RPBE//rev-vdW-DF2 run on H2 adsorbed on (110)-oriented, Al/Ir-terminated IrAl after prior adsorption of 7.8 Cl atoms per nm², cell cross-section 1.02 nm^2 (remark: the same calculation in rev-vdW-DF2 missed its lab check on clean surfaces; it may split as it lands) finished: coverage-induced change in adsorption energy from the clean surface (positive if weaker) = 0.00 eV
LAK on r2SCAN+rVV10 geometries run on 2H-WSe2 (P63/mmc) with Sb on 2.08% of the Se sites (6.7×10²⁰ cm⁻³), bulk layered crystal, periodic array of neutral dopants, at the undoped r2SCAN+rVV10 lattice, no spin-orbit coupling (remark: not checked against measurements; the sampled k-points may miss some valleys) finished: EV − EF (undoped host with the same number of holes in jellium) = 0.302 eV
r²SCAN run on Ni2Al3 (P-3m1), S at a vacancy trap on the Al sublattice, symmetry-distinct Al site of lowest energy, 5 S–Ni and 6 S–Al contacts (remark: rough, from a coarse k-mesh) finished: relaxation volume ΔV_rel = -1.3 Å3
r2SCAN ΔSCF on r2SCAN+rVV10 geometries run on bare Rh(111), surface Rh atom (bonded to 9 Rh, and to O of the adsorbate; 0.1 Å above the adsorbate-free surface's top heavy atom; one of 2 alike) beside reacted Cr(CO)6 (split into C4CrO4 (on Rh) and 2 × CO (on Rh)), coverage 1.01 per nm² (remark: its lab check passed, but had no case like this; other products may be lower) finished: Rh 3d5/2 binding energy (referenced to the Fermi level, calibrated to one measured line) = 306.92 eV, XPS chemical shift of Rh 3d5/2 from the substrate component = -0.30 eV, initial-state Rh 3d5/2 chemical shift referenced to the substrate signal = -0.36 eV, screening component of the substrate-referenced rhodium 3d5/2 binding-energy shift = 0.06 eV
optB88-vdW//rev-vdW-DF2 run on H2O2* → 2 OH* on C6H6-precovered Mo(110) (1.7 C6H6/nm²), cell cross-section 1.75 nm^2 (remark: the same calculation in rev-vdW-DF2 missed its lab check on clean surfaces' barriers; no saddle, as the path falls straight to the products; a reactant or product has no intact minimum) finished: maximum energy along the proposed path relative to the separately adsorbed products = 5.09 eV, highest energy on the proposed pathway, relative to the vapour-phase reactant = -1.00 eV
PBEsol ΔSCF on r2SCAN+rVV10 geometries run on (NH2 + H)/AlN(10-10) (one Al-NH2 bond per top Al, one N-H bond per top N), C atom (bonded to 3 H and Al; C-Al 1.97 Å) of intact adsorbed AlMe3, areal coverage of 1.08 per square nanometer (remark: its lab check passed, but had no case like this) finished: EB(C 1s) (adsorbate-free surface E_vac = 0, calibrated to one experimental line) = 287.10 eV
TASK run on interstitial O near the interface of amorphous HfO2 on amorphous In2O3, 0.0 Å into the amorphous HfO2 from interface 1, bonded to 1 Hf + 2 O at charge +2, bonded to 2 Hf + 1 In at charge -2 (remark: one site in one model; shallow levels aren't counted) finished: stable charge state at the VBM of amorphous In2O3 = 1 e, stable charge state with the Fermi level at the conduction band minimum of a-In2O3 = -2 e
HSE06 ΔSCF on r2SCAN+rVV10 geometries run on dimerized (100) surface of Si0.5Ge0.5 with (2×1) periodicity and one chlorine atom adsorbed on each dimer atom, C atom (in C2H4; bonded to 2 H and C, and to Ge of the surface) of reacted C2H4 (inserted into a surface Ge-Si bond), areal coverage of 0.82 per square nanometer (remark: not checked against measurements; one random arrangement of the alloy; other products may be lower) finished: C 1s CLS vs. the C site with 2 H and one C as bonded neighbors in gas-phase C2H4 = -1.07 eV
HSE06 on r2SCAN+rVV10 geometries run on (Mg, Mo) co-doped monoclinic ZrO2 (P21/c) with 6.25% Mg and 6.25% Mo on the cation sites, stress-free, Zr28Mg2Mo2O64 SQS supercell, one configuration (remark: not checked against measurements) finished: E_HOMO − E_HOMO(polar Pca2_1 phase), anion-aligned = -0.01 eV, ΔEC relative to the polar Pca21 phase (aligned at the anions) = -0.10 eV
PBEsol ΔSCF on r2SCAN+rVV10 geometries run on α-cristobalite SiO2 (101) with a trimethylsiloxy grafting density of 2.4 nm⁻² and a surface OH density of 2.4 nm⁻², F atom (in F2Si; bonded to Si; one of 2 alike) of reacted SiF2 (turned into CH3F2Si (with CH3 from the slab, on Si)), areal coverage of 0.61 per square nanometer (remark: not checked against measurements; one of several forms of this termination; other products may be lower) finished: F 1s binding energy shift relative to F bonded to Si in gas-phase SiF2 = -1.96 eV
DD-r2SCAN run on ordered Hf0.5Zr0.5O2 (Pc), tantalum-carbon pair (Ta_Hf–C_O), alloy with ordered site occupancies, energetically preferred defect structure taken separately for each charge (remark: its two charges lie on unlike sites or axes; not checked against measurements) finished: E(3+/−) - E_VBM = 3.18 eV, pressure coefficient of the (+3/-1) transition level relative to the valence band maximum = -1 meV/GPa, pressure coefficient of the (+3/-1) transition level relative to the conduction band, as depth below the CBM = 15 meV/GPa
r2SCAN with HSE06 band edges run on HfSiO4 (I41/amd), substitutional gadolinium impurity at the silicon site (remark: the carriers may be the host's own; a charge may not be stable; the host's gap may be too narrow; the carriers probably lie mostly on the host's atoms; this method missed its lab check; 4f levels left out) finished: E(3+/2+) - E_VBM = 0.37 eV, E_CBM - E(3+/2+) = 6.87 eV
r²SCAN run on zinc blende CdTe (F-43m), hydrogen-silver pair (H_i–Ag_Cd), charge 0, C3v symmetry, local vibrational mode: the highest of 2, mainly a stretch of Te-H (remark: the neighbours' giving way would lower it by roughly 3%) finished: single-mode anharmonic fundamental ν01 = 1676 cm-1, ν_anh(0→2) = 3328 cm-1, anharmonic fundamental ν01 after H → D isotopic substitution = 1200 cm-1, anharmonic isotopic frequency ratio ν_H/νD = 1.397, relative anharmonic shift from the harmonic wavenumber = -4.0 %
rev-vdW-DF2 run on elementary step CH3CH(CH3)OH* → CH3CH(CH2)OH* + H* on CH2CHCH2-covered Ir(111) with 2.9 preadsorbed CH2CHCH2 per nm², cell cross-section 1.03 nm^2 (remark: this method missed its lab check on clean surfaces' barriers; the layer rearranges into a higher form than its reference, and a lower one may exist; any barrier to entering the layer is left out) finished: Ea,app (from the gas-phase reactant) = 0.27 eV
r²SCAN run on an extra In atom in amorphous Cu50Ta50, relaxed from the largest voids, mean over sites (remark: not checked against measurements; a learned potential made the glass) finished: dissolution energy relative to bulk In = 0.83 eV, solution energy at the saddle point of the lowest-barrier hop, relative to bulk In = 1.94 eV
PBEsol on r2SCAN+rVV10 geometries run on a shorted capacitor of wurtzite Ga0.67Sc0.33N (0001) between Zr-ended ZrB2(0001) electrodes, 8 cation planes thick, ordered alloy with zigzag chains of the rarer cation, AlB2-type ZrB2 strained to fit the film, single domain (remark: not checked against measurements; an interface reacted; carriers spilled into the film in r2SCAN+rVV10, so barriers and fields reflect a pinned band edge, not the interface) finished: internal electric field along the film normal (positive along the polarization) = 9.4 MV/cm
LAK on r2SCAN geometries run on non-crystalline In–Ga–Zn oxide with [In]:[Ga]:[Zn] = 2:3:1, O atom (bonded to 3 In and 1 Zn; 3.35 Å from the defect) at an O vacancy (charge 0; the missing O was bonded to 2 In, 1 Ga and 1 Zn; nearest metals Zn at 1.4 Å, In at 1.8 Å, In at 2.3 Å, Ga at 2.7 Å and Ga at 3.8 Å) (remark: such values missed their lab check; a learned potential made the glass) finished: ¹⁷O quadrupolar coupling constant C_Q = 1.24 MHz
r2SCAN on r2SCAN+rVV10 geometries run on amorphous HfO2 with a surface OH density of 6.7 nm⁻², surface O atom (bonded to Hf, and to Hf of the adsorbate; level with the adsorbate-free surface's top heavy atom) beside the adsorbed product of the step O-Hf(NMe2)3* + H2O → O-Hf(NMe2)2(OH)* + HNMe2 (earlier: Hf(NMe2)4 binds at O-H and loses NMe2 as HNMe2), areal coverage of 0.84 per square nanometer (remark: one small patch, and a learned potential made the glass; the product may have lower forms) finished: O Bader charge (ground state) = -1.22 e, net Bader charge of the core-ionized oxygen atom, core-hole charge included = -0.72 e
RPBE ΔSCF on r2SCAN+rVV10 geometries run on clean W(110), C atom (bonded to 3 C and Ru, and to W of the surface) of intact adsorbed (2,4-dimethylpentadienyl)(ethylcyclopentadienyl)ruthenium, areal coverage of 0.88 per square nanometer (remark: its lab check passed, but had no case like this; partly dissociated, with a bond stretched by over 18%) finished: C 1s binding energy (referenced to the Fermi level, calibrated to one measured line) = 284.92 eV
LAK on r2SCAN geometries run on amorphous Ga-Zn oxide (Ga:Zn = 1:2), Zn atom (bonded to 4 O; 3.33 Å from the defect) at an O vacancy (charge 0; the missing O was bonded to 1 Ga and 2 Zn; nearest metals Ga at 1.5 Å, Zn at 1.5 Å, Zn at 1.9 Å, Ga at 3.0 Å and Zn at 3.3 Å) (remark: such values missed their lab check; a learned potential made the glass) finished: zinc-67 quadrupolar coupling C_Q = 14.3 MHz
r2SCAN-D4/SMD//B3LYP-D4 run on Si-N bond scission by aqueous H3PO4 in SiF3-NHSi(NH2)3 (a model cluster for Si3N4), 3 additional explicit H₂O, etchant at 1 mol L⁻¹, alternative pathway (associative) rather than the lowest found (remark: this method missed its lab check; ωB97M-V's Si-N barriers are far below those from measured etch rates) finished: activation free energy at 25 °C (largest rise from the reactants or any earlier minimum) = 42.9 kJ mol⁻¹
transition-state theory with Eckart tunneling on CCSD(T)//ωB97X-D3(BJ) run on the gas-phase ligand exchange HfF4 + SiH2I2 → HfF3I + SiH2FI (remark: not checked against measurements; its basis overbinds saddles with such heavy atoms, so the barrier is probably too low) finished: log10(k∞/cm³ molecule⁻¹ s⁻¹) at 100 °C = -19.5, log10(k∞/cm³ molecule⁻¹ s⁻¹) at 200 °C = -18.5, log10(k∞/cm³ molecule⁻¹ s⁻¹) at 300 °C = -17.8, log10(k∞/cm³ molecule⁻¹ s⁻¹) at 400 °C = -17.3
HSE06 on r2SCAN+rVV10 geometries run on a free-standing (010) film of 6 cation layers cut from polar orthorhombic (Pca21) ZrO2, polar axis c, with 1 H2O taken up on each face per 27 Å² cell (remark: not checked against measurements; the bare film is only metastable; sensitive to the arrangement of H) finished: ionization potential change ΔI compared with the bare slab (bulk valence band top to vacuum level, both faces averaged) = -0.70 eV
r²SCAN run on MoP (P-6m2), Sn migration by the vacancy mechanism, on P's site, paired with a vacancy of P (remark: not checked against measurements; activation energies built on it missed their lab check) finished: barrier to migration parallel to the (001) plane = 2.17 eV, upper bound on the barrier to 3D long-range migration, Em = 3.93 eV, energy of the highest solute–vacancy exchange transition state above the lowest-energy solute–vacancy pair = 2.17 eV
r²SCAN run on F diffusion along the coincidence interface of Cu(111) with bcc Ta(110), 14:10 surface cells in registry, relative rotation 10.2°, tantalum strained by 3.1% and -2.7% (remark: this method missed its lab check; an idealized interface) finished: Ea along [-101], with any defect formation energy included = 1.33 eV, Ea along [1-21], with any defect formation energy included = 1.33 eV, activation energy difference relative to bulk diffusion, along the easiest direction = 0.23 eV, Qgb,min − Q_bulk + E_seg = -1.42 eV
HSE06 on r2SCAN geometries run on HfC (Fm-3m), Co migration by the interstitial mechanism (remark: not checked against measurements; a hybrid on so coarse a k-mesh is unreliable in a metal) finished: barrier to long-range 3D migration = 1.25 eV
r²SCAN run on non-crystalline In–Ga–Zn oxide with [In]:[Ga]:[Zn] = 1:3:6, O atom (bonded to 2 In and 2 Zn; 3.47 Å from the defect) at interstitial H (charge -1; as a hydroxyl; nearest metals Zn at 2.5 Å, Ga at 2.5 Å, Zn at 2.5 Å, Ga at 2.7 Å and Zn at 3.0 Å) (remark: not checked against measurements; a learned potential made the glass; metals trap two of the electrons, and in HSE06 such forms are almost never as stable as charge +1; includes a lasting rearrangement of the glass; without the cell's charged background, about 0.2 eV higher per unit of positive charge; with the core hole its sign may differ) finished: initial-state O 1s core-level shift (CLS) from the mean O binding energy in the defect-free film = -0.20 eV, initial-state O 1s core-level binding energy shift relative to the same atom in the defect-free structure = 0.14 eV
r2SCAN+rVV10 run on a-SnO2, reaction Sn-O + H2O → Sn-OH + H-O of one molecule with one Sn-O bond, in the reaction product formed at one typical 2.05 Å bond, where the attacked Sn had 6 O ligands and the departing O bound 3 Sn at 102° and 130° to that bond (remark: a learned potential made the glass; other bonds change too; the attacked bond doesn't fully break) finished: Bader charge on the attacked Sn atom = 2.59 e, Bader effective charge of the departing O atom = -1.31 e, partial charge (Bader) on the molecule's O = -1.30 e, partial charge (Bader) on the transferred H = 0.66 e
RPBE-D3//r2SCAN+rVV10 run on WF6* on bixbyite In2O3(111) fluorinated to 10.1 F per nm², adsorbed as the whole molecule, 0.56 per square nanometre (remark: not checked against measurements; one of several forms of this termination; a bond of the surface opens) finished: adsorbate binding energy Eb (more negative = stronger binding) = -0.26 eV
GGA-PBEsol run on Si(110) surface with all other sites capped by H, band of the Ge-Si stretch of SiH3 bonded to Ge (one mode per cell) at the reacting site before the step SiH3* → SiH* + H2(g) (at two bonded surface atoms (Ge-SiH3 and Ge-H)), supercell cross-section 1.3 nm² (remark: not checked against measurements; rough, from few k-points) finished: IR intensity per cell summed over both in-plane directions = 1.0 km/mol
RPBE//rev-vdW-DF2 run on CH3CH2CH2CH2* → CH3CH2CH2CH* + H* on Si-terminated HfSi(210) (b < c < a) finished: transition-state energy relative to the adsorbed reactant = 0.83 eV
DD-PBE0 on HSE06 geometries run on 4H-SiC (P63mc), Ga on Si's site next to interstitial O, 4H polytype, charge 0, spin 1/2, on the quasi-cubic site of Si, about Cs symmetry, nucleus: Si with 4 C at 1.86 to 1.89 Å, 4.46 Å from the atom with the most spin, mean of 2 alike (remark: the isotropic part lacks core polarization) finished: A_iso(²⁹Si) = -12.5 MHz, A_dip(²⁹Si) (A∥ = A_iso + 2A_dip) = -1.51 MHz